Q: What does TASK give for TlGaF6 in R-3 (+3% biaxial strain in the (0001) plane, other dimensions held)?
A: The m_e* is 0.63 m₀.

Q: What does PBEsol give for MgBeZn4S6 in Cm (+2% uniaxial strain along [100], other dimensions held)?
A: The harmonic average of the effective mass of holes over crystal directions is 0.564 m₀, the total energy per atom referenced to zero strain is 2.535 meV per atom and the uniaxial stress (tension positive) is 2.343 GPa.

Task: estimate the vdW-DF2 result for Mn14FeCo in P4/mmm (remark: doubtful: it includes the strain energy of another functional's geometry).
Answer: heat of formation 0.12 eV atom⁻¹

Q: What does N12 give for Cu₃S₂Se in R3m?
A: The lowest Γ-point phonon frequency excluding acoustic modes (imaginary reported as negative) is 48.10 1/cm.

Q: What does r²SCAN give for NbW₈ intermetallic in I4/mmm?
A: The unit-cell parameter a is 9.557 Å, the lattice parameter c is 3.183 Å, the crystal density is 17.86 g/cm³, the mean NN distance is 2.739 Å, the d_min(W–first shell) is 2.718 Å and the longest W–neighbour distance in the first coordination sphere is 2.778 Å.

Task: estimate the MACE-MPA-0 (machine-learned potential) result for Ti₄NbW₃Cu₄ intermetallic in Amm2.
Answer: cell volume per atom 15.1 A^3/atom

Q: What does PBEsol give for Pt₂NiAg₃ intermetallic in C2/m?
A: The lowest Γ-point phonon frequency excluding acoustic modes (imaginary reported as negative) is 73.26 1/cm.

Task: estimate the r²SCAN result for Fe7Co in I4/mmm.
Answer: cell volume per atom 11.6 A^3/atom